Au2NaK2 (P42/mnm, #136) by r2SCAN -> volume 29.8 A^3/atom
Mn2Li2N3(31-1) (C2/m, #12) by r2SCAN -> surface energy σ 0.82 J/m^2